First-principles data

Crystal  Symmetry  Method  Remark  Energy of mixing ΔE_mix (reference states: BP and GaP, both in space group F-43m) [meV atom⁻¹]
Ga3BP4  P-43m  PBE+D3(BJ)  doubtful: it includes the strain energy of another functional's geometry  142.7
GaBP2  P-4m2  PBEsol  doubtful: the cell and its end members may not have kept one structure  218.0